Formula & Symmetry & Theory & Calculated smallest direct gap [eV] \\
\hline
Si2H4O2SSe & Pc & rVV10 & 2.886 \\